First-principles data

r2SCAN+rVV10//rev-vdW-DF2 gives the reaction 3 Rh(Me-amd)(CO)2(g) + 4/3 Si3H8(g) → Rh3Si4(s) + 3/2 CH3CHNCH3(g) + 3/2 CH3NCCH2(g) + 3 HCN(g) + 6 CO(g) + 25/3 H2(g) (Me-amd: N,N'-dimethylacetamidinate) (remark: this method missed its lab check, putting depositions too far uphill) an electronic reaction energy of 6.31 eV, a reaction free energy with each gas at 1 bar (200 °C) of -5.12 eV, a reaction free energy with each gas at 1 bar (300 °C) of -7.16 eV and a reaction free energy with each gas at 1 bar (400 °C) of -9.21 eV.
PBEsol (partly with r2SCAN force constants) + T-matrix and Boltzmann transport predicts that substitutional arsenic on the oxygen site (As_O) in monoclinic HfO2 [P2_1/c] (3-fold O site, q = -1, relaxed with As off-center, no phonon–carrier scattering, defect density 1e20 cm⁻³) (remark: the same calculation in r2SCAN missed its lab check on dopants that give free carriers; the defect's scattering is probably a little low; the host's anharmonic force constants fit less well than usual) has a mean phonon-defect scattering rate from the force-constant change alone (1.5 THz) of 8.7 ns⁻¹, a mean phonon-defect scattering rate from the force-constant change alone (2 THz) of 55 ns⁻¹, a mean phonon-defect scattering rate from the force-constant change alone (3 THz) of 85 ns⁻¹, a mean phonon-defect scattering rate from the force-constant change alone (4 THz) of 84 ns⁻¹, a mean phonon-defect scattering rate from the force-constant change alone (6 THz) of 130 ns⁻¹ and a mean phonon-defect scattering rate from the force-constant change alone (8 THz) of 140 ns⁻¹.
rev-vdW-DF2 gives the reaction SiH2Br2* → SiHBr2* + H* on Si/Ti-terminated C54-TiSi2(131) (axes a < b < c) (remark: not checked against measurements; an adsorbate has partly split) a reaction energy (each species adsorbed separately) of -0.49 eV.
optB88-vdW on rev-vdW-DF2 geometries gives an ordered monolayer of the phosphonic acid C11H25O3P (R-PO(OH)2 → RPO3H* + ½ H2, R = undecyl) on bare TiN(100) (4.48 molecules per nm², 2 per cell) (remark: this kind of calculation missed its lab check; such changes were mostly too negative; noisy by about 0.05 eV) a change in work function on coating of 0.42 eV.
HSE06+D3(BJ) predicts that near-interface V_O, amorphous HfO2 on 1L WS2 (at a depth of 6.1 Å in amorphous HfO2 from interface 1, 3-fold coordinated by Hf) (remark: one site in one model; one charge is only metastable; includes a wider rearrangement of the stack; not converged with the cell's size; a lower structure may be missing; this method missed its lab check) has a transition level above valence band of amorphous HfO2 (+2/0) of 4.07 eV and a transition level below conduction band of amorphous HfO2 (+2/0) of 1.49 eV.
r2SCAN+rVV10 gives the reaction Hf(NEtMe)4 → Hf(NEtMe)3* + NEtMe* (Hf(NEtMe)4 = tetrakis(ethylmethylamido)hafnium) at a full inhibitor layer of butanal (bound by butanal → C4H7O* + ½ H2; 4.0 per nm²), less one molecule per cell, on bare W(110) (1.48 nm² cell) (remark: not checked against measurements; from a constrained structure, not a true saddle) a transition-state energy (relative to the separated reactants) of 2.30 eV, an activation barrier (from the adsorbed state) of 3.42 eV and a shift of the transition-state energy by the inhibitor (inhibited less uninhibited surface, each at its best site) of 5.57 eV.
HSE06-D3(BJ)//r2SCAN+rVV10 predicts that the ligand transfer F* + CCl4 → Cl* + CFCl3, which hands Cl to a top Zn atom (originally bonded to 4 F and 1 O) on fluorinated (10-10)-oriented wurtzite ZnO, fluorine areal density 11.9×10¹⁴ cm⁻² (lateral cell area of 1.34 nm²) (remark: not checked against measurements; the surface is metastable, as it has a lower form) has an adsorption energy before reaction (negative if bound) of -0.47 eV, a reaction energy (from the separated reactants to the adsorbed products, before desorption) of -0.49 eV and a reaction energy (from the separated reactants to the separated products, in the surface's lowest form found) of -0.88 eV.
ωB97X-D3(BJ) gives the transition state for conversion of Rh(CH2CHCH2)(CO)2 and N2H4 into Rh(NH2NH)(CO)2 and CH3CHCH2 by homogeneous vapor-phase protonolysis (singlet PES) a magnitude of the imaginary frequency of 1100 cm-1 and a total Hirshfeld charge on the first reactant's atoms of 0.02 e.
r2SCAN+rVV10 gives a free-standing (111) film of 5 cation layers cut from monoclinic (P21/c) ZrO2 (bare) (remark: not checked against measurements) an effective coordination number in cation layer 1 (counted from the surface, mean of both faces) of 5.5, an effective coordination number in cation layer 2 (counted from the surface, mean of both faces) of 6.7 and an effective coordination number in cation layer 3 (counted from the surface, mean of both faces) of 6.7.
r2SCAN+rVV10 on rescaled r2SCAN geometries predicts that a fluorine interstitial defect (F_i) in TaC [Fm-3m] (F pushes one C aside and takes its lattice position, HF/H2 atmosphere at 1 bar of each gas, barring compound formation) (remark: not checked against measurements) has a log10 of the solubility in F atoms per host atom (100 °C) of -75.4, a log10 of the solubility in F atoms per host atom (400 °C) of -43.4 and a log10 of the solubility in F atoms per host atom (800 °C) of -28.4.
DFT-PBEsol gives random substitution of carbon by oxygen in WC [P-6m2] (C-site fraction 24%, overall site fraction 11.8/100) a density of states at the Fermi level of 0.35 states/(eV atom).
harmonic transition-state theory on r2SCAN+rVV10//rev-vdW-DF2 predicts that the reaction Co(Me-amd)2* + H* → Co(Me-amd)* + HMe-amd* on Si-terminated CoSi2(111) (HMe-amd: N,N'-dimethylacetamidine, Me-amd: N,N'-dimethylacetamidinate) (remark: the same calculation in rev-vdW-DF2 missed its lab check on barriers) has a log10 of the forward rate constant in s⁻¹ (200 °C, per site at unit coverages) of 4.5, a log10 of the forward rate constant in s⁻¹ (300 °C, per site at unit coverages) of 6.0, a log10 of the forward rate constant in s⁻¹ (400 °C, per site at unit coverages) of 7.1 and a log10 of the backward rate constant in s⁻¹ (300 °C, per site at unit coverages) of 0.7.
ωB97X-D3(BJ) predicts that an intermediate in the gas-phase formation of RhClF5 and SiH2ClF from RhF6 and SiH2Cl2 via ligand exchange (quartet, whose only reacting bonds are the old Rh-F and the new Si-F, off the path) has a Rh-F distance (bond that the reaction breaks) of 2.12 Å, a Rh-F Mayer bond order (bond that the reaction breaks) of 0.27, a Si-Cl distance (bond that the reaction breaks) of 3.37 Å, a Si-Cl Mayer bond order (bond that the reaction breaks) of 0.05, a Rh-Cl distance (bond that the reaction forms) of 4.92 Å and a Rh-Cl Mayer bond order (bond that the reaction forms) of 0.00.
scalar-relativistic Hartree-Fock predicts that a pair of neutral O and Hg atoms in vacuum (spin treatment: unrestricted, state: lowest found) (remark: unlike r2SCAN's) has a net number of unpaired spins (1.6 Å apart) of 2 and a net number of unpaired spins (1.8 Å apart) of 2.
optB88-vdW//r2SCAN+rVV10 predicts that the reaction Mo(PhEt)2 → C16H19Mo* + H* (by C-H scission; Mo(PhEt)2 = bis(ethylbenzene)molybdenum) at a full inhibitor layer of butylphosphonic acid (bound by BuPO3H2 → PC4H10O3* + ½ H2; 5.9 per nm²), less one molecule per cell, on pristine Mo(110) (lateral cell area: 1.54 nm²) (remark: not checked against measurements; a structure isn't fully relaxed; from a constrained structure, not a true saddle; the reference layer relaxed to a lower form) has a transition-state energy (relative to the separated reactants) of 4.39 eV, an activation barrier (from the adsorbed state) of 5.15 eV and a shift of the transition-state energy by the inhibitor (inhibited less uninhibited surface, each at its best site) of 7.25 eV.
scalar-relativistic r2SCAN gives an isolated pair of neutral Ge and Pb atoms (lowest electronic state found, spin-unrestricted) a net number of unpaired spins (1 Å apart) of 0.00, a net number of unpaired spins (1.1 Å apart) of 0.00, a net number of unpaired spins (1.2 Å apart) of 0.00, a net number of unpaired spins (1.3 Å apart) of 0.00, a net number of unpaired spins (1.4 Å apart) of 0.00 and a net number of unpaired spins (1.5 Å apart) of 0.00.
a collision-limit estimate on CCSD(T)//PBE0-D3(BJ) with Lindemann falloff predicts that the gas-phase reaction AlHBr2 → AlHBr + Br (remark: not checked against measurements) has a log10 of an upper bound on the rate constant in s⁻¹ (300 °C, in 100 Pa of N2) of -25.2.
r2SCAN ΔSCF gives the vacancy-phosphorus pair (Va_N–P_Si) in beta-Si3N4 (charge +2, on the N site with 3 Si at 1.73 to 1.74 Å, atom: N with 1 P at 1.72 Å and 2 Si at 1.77 to 1.80 Å, 1.7 Å from the defect) (remark: such values missed their lab check) a core-level N 1s binding-energy shift (relative to the same site in the perfect crystal) of 1.43 eV, a core-level N 1s binding-energy shift (relative to the mean over N's sites in the perfect crystal) of 1.54 eV, an initial-state part of the N 1s shift (relative to the same site in the perfect crystal) of 1.75 eV and a final-state (screening) part of the N 1s shift (relative to the same site in the perfect crystal) of -0.32 eV.
PBEsol + Boltzmann transport with a constant mean free path gives Pt3Ta [Pmmn] (r2SCAN-optimized geometry with lattice parameters a < c < b) (remark: the same calculation in r2SCAN missed its lab check; so anisotropic that a polycrystal's value can lie far from the mean) an apparent carrier density from the size of the mean Hall coefficient at 295 K of 2.55 ×10²² cm⁻³ and a Hall mobility at 295 K per nm of mean free path of 1.58 cm²/(V s).
r2SCAN+rVV10 predicts that vacancy-compensated Y-doped Pca2₁ ZrO2, Y on 6.25% of cation sites and vacancies on 1.56% of O sites (coherent with the (001) plane of the polar phase at -1% biaxial strain, in its own most stable orientation, one SQS supercell (Zr30Y2O63)) (remark: not checked against measurements) has an energy relative to the polar Pca21 film of 0.0 meV per formula unit.
rev-vdW-DF2 gives Ni(tmeda)Cl2 adsorbed on Ni/Si-terminated NiSi(010) (axes b < a < c) (tmeda: tetramethylethylenediamine) (remark: this method missed its lab check; some starts fell apart, so it may be short-lived) an adsorption energy (negative if bound) of -2.97 eV and a formation energy (against Ni(s), CH4(g), NH3(g), HCl(g) and H2(g)) of 2.13 eV.
r2SCAN+rVV10 gives substitutional phosphorus on the selenium site (P_Se) in wurtzite CdSe a unpaired electrons (charge 0) of 1 and a unpaired electrons (charge -1) of 0.0.
r2SCAN-D4//PBE0-D3(BJ) predicts that the gas-phase reaction SnMe3(OEt) → SnMe3(OH) + C2H4 (remark: not checked against measurements) has an activation enthalpy at 298 K (one step) of 240.6 kJ/mol.
LAK + Boltzmann transport with a constant relaxation time gives Ga4Ba [I4/mmm] (r2SCAN-relaxed structure) (remark: the same calculation in r2SCAN missed its lab check on Hall coefficients for a constant mean free path; the mean Hall coefficient's sign depends on the scattering that is assumed) an ordinary weak-field Hall coefficient at 295 K (negative if electron-like) (field along a) of 3.43 ×10⁻¹⁰ m³/C, an ordinary weak-field Hall coefficient at 295 K (negative if electron-like) (field along c) of 0.198 ×10⁻¹⁰ m³/C and an ordinary weak-field Hall coefficient at 295 K (negative if electron-like) (averaged over directions) of 2.35 ×10⁻¹⁰ m³/C.